Calculated properties

When MgZnHf2O6 (space group R3, #146) is calculated with SevenNet-l3i5 (machine-learned potential), the lowest optical-branch frequency at the BZ center (negative for an imaginary mode) is 90.96 cm⁻¹. We ran PET-OMat-S (machine-learned potential) on La3Al (space group Pm-3m, #221) (in the unit cell of La3In) and found that its lowest optical-branch frequency at the BZ center (negative for an imaginary mode) is 33.17 cm⁻¹. We ran DFT-PBEsol on Al2Co (space group P-3m1, #164) and found that its lowest optical-branch frequency at the BZ center (negative for an imaginary mode) is 66.30 cm⁻¹. When HfTiS4 (space group P-3m1, #164) (biaxially strained by -1% in the (0001) plane) is calculated with PBE+D3(BJ), the lowest optical-branch frequency at the BZ center (negative for an imaginary mode) is 34.03 cm⁻¹. We ran MACE-MPA-0 (machine-learned potential) on SnGe4Si (space group P3m1, #156) and found that its lowest optical-branch frequency at the BZ center (negative for an imaginary mode) is 51.45 cm⁻¹. When PbSn3O8 (space group Cmmm, #65) is calculated with DFT-PBEsol, the lowest optical-branch frequency at the BZ center (negative for an imaginary mode) is 81.92 cm⁻¹. When In2GaAlSb4 (space group R3m, #160) is calculated with SevenNet-0+D3(BJ) (machine-learned potential), the lowest optical-branch frequency at the BZ center (negative for an imaginary mode) is 28.08 cm⁻¹. We ran SevenNet-l3i5 (machine-learned potential) on SrTi2HfO6 (space group R32, #155) and found that its lowest optical-branch frequency at the BZ center (negative for an imaginary mode) is -199.9 cm⁻¹. We ran PET-OMat-S (machine-learned potential) on HfZr2Ti2N5 (space group Immm, #71) and found that its lowest optical-branch frequency at the BZ center (negative for an imaginary mode) is 118.9 cm⁻¹. We ran MACE-MPA-0 (machine-learned potential) on Ba2YNbO6 (space group Fm-3m, #225) and found that its lowest optical-branch frequency at the BZ center (negative for an imaginary mode) is -93.36 cm⁻¹. We ran DFT-PBEsol on Sn3Si7 (space group R3m) (-1.6% biaxial strain in the (0001) plane) and found that its lowest optical-branch frequency at the BZ center (negative for an imaginary mode) is 42.91 cm⁻¹. We ran MACE-MPA-0 (machine-learned potential) on tetragonal SrSnO3 and found that its lowest optical-branch frequency at the BZ center (negative for an imaginary mode) is -85.61 cm⁻¹. We ran PBE+D3(BJ) on CuPt-ordered InGaSb2 (space group R3m, #160) and found that its lowest optical-branch frequency at the BZ center (negative for an imaginary mode) is 34.63 cm⁻¹. When Sr2TiN2F2 (space group I4/mmm) is calculated with SevenNet-0 (machine-learned potential), the lowest optical-branch frequency at the BZ center (negative for an imaginary mode) is -319.1 cm⁻¹. When Co2P (space group Fm-3m, #225) (in the unit cell of Ir2P) is calculated with DFT-PBEsol, the lowest optical-branch frequency at the BZ center (negative for an imaginary mode) is 180.6 cm⁻¹. When Sn11Si (space group Cm, #8) is calculated with PET-OMat-S (machine-learned potential), the lowest optical-branch frequency at the BZ center (negative for an imaginary mode) is 23.84 cm⁻¹.